WLaN3 (#11), lattice parameters set to YWN3 values
functional: DFT-PBEsol
average nearest-neighbour interatomic distance: 1.948 Å
average distance from the La site to its 6 nearest neighbors: 2.418 Å

VOCl2Br (#12), lattice parameters set to TaOCl2Br values
functional: r2SCAN+D3(BJ)
average nearest-neighbour interatomic distance: 2.143 Å
average distance from the V site to its 2 nearest neighbors: 1.902 Å

La2Cd2Sb2N (#139), lattice parameters set to Mg2La2Sb2N values
functional: DFT (r2SCAN)
average nearest-neighbour interatomic distance: 2.598 Å
average distance from the Cd site to its 2 nearest neighbors: 2.290 Å

GeS2 (#72), lattice parameters set to SiS2 values
functional: r2SCAN+D3(BJ)
average nearest-neighbour interatomic distance: 2.207 Å
average distance from the Ge site to its 4 nearest neighbors: 2.207 Å

TlHSe (I4mm), on the lattice of CsHSe
functional: r2SCAN+rVV10
average nearest-neighbour interatomic distance: 1.999 Å
average distance from the Tl site to its 10 nearest neighbors: 3.641 Å

V2Mg3O8 (#64), +1.5% (100) biaxial strain, out-of-plane dimension fixed
functional: DFT (r2SCAN)
average nearest-neighbour interatomic distance: 1.798 Å
minimum first-shell distance around O: 1.697 Å
d_max from O to its first coordination shell: 1.804 Å

Sn3O4 (#14), uniaxially strained by +2% along [001], zero transverse strain
functional: r2SCAN+rVV10
average nearest-neighbour interatomic distance: 2.073 Å
minimum first-shell distance around O: 2.068 Å
d_max from O to its first coordination shell: 2.119 Å

YSr2 (#139), lattice parameters set to Sr2Ca values
functional: DFT-PBEsol
average nearest-neighbour interatomic distance: 3.882 Å
average distance from the Y site to its 12 nearest neighbors: 3.956 Å